Simulation summary

Compound, Symmetry, Case, Theory, Remark, Conduction-band effective mass [mₑ], measured
B2PN, No. 115, -, GGA-PBE, -, 0.29, -
CdI2-type hafnium(IV) sulfide, -, -1.5% biaxial strain in the (0001) plane, PBE+D3(BJ), -, 0.49, -
MgO, Fm-3m, -, LDA, -, 0.35, -
ScIn2Al2N5 (scandium indium aluminum nitride), No. 160, -, GGA-PBE, -, 0.20, -
Zn2SeTe, No. 156, -, GGA-PBE, -, 0.08, -
Sc4Al3N7 (scandium aluminum nitride), No. 166, -1.5% biaxial strain in the (0001) plane, r²SCAN, -, 0.38, -
Al2PAs, No. 156, +2.4% shear strain between [0001] and [1-100], GGA-PBEsol, doubtful, 0.36, -
caesium auride, No. 221, -, r²SCAN, -, 0.22, -
In4SeS3, No. 1, "+1.5% biaxial strain in the (001) plane, other dimensions held", r2SCAN+D3(BJ), -, 0.30, -
Cs2Sn2Cl3Br3, No. 25, -, r²SCAN, -, 0.25, -
Ga4AlP5, R3m, -, LDA, -, 0.39, -
Mg3Cd3Zn2S8, C2/m, -, GGA-PBE, doubtful, 0.28, -
TaNbO5, Pm, -1% uniaxial strain along [001], LDA, doubtful, 0.59, -
YBiAl2O6 (yttrium bismuth aluminum oxide), No. 121, -, GGA-PBEsol, -, 0.29, -
KScO2 (potassium scandium oxide), No. 141, -, r²SCAN, -, 0.84, -
titanium orthosilicate, No. 5, +1% biaxial strain in the (010) plane, optB88-vdW, doubtful, 2.03, -
α-silver orthovanadate, -, -1.5% biaxial strain in the (001) plane, GGA-PBEsol, -, 1.27, -
In2O3, Pbca, +0.75% shear strain between [100] and [001], r²SCAN, -, 0.18, unstrained In2O3 (Ia-3): electron mass 0.3 m_e (crystalline)
InGaAlP3, Cm, -1% uniaxial strain along [010], PBE+D3(BJ), doubtful, 0.35, -
CuBiO2, P3m1, at 4 GPa, GGA-PBE, -, 0.52, -
monoclinic zirconium(IV) oxide, No. 14, -, GGA-PBEsol, doubtful: the differences between the cells may be largely numerical noise or rounding, 1.59, -
LaScB2O6, No. 148, -, GGA-PBEsol, doubtful, 2.95, -
VMnP2S6, No. 5, -, GGA-PBE, doubtful, 1.27, -
HfTi2SnO8 (hafnium titanium tin oxide), No. 44, -, GGA-PBE, -, 0.79, -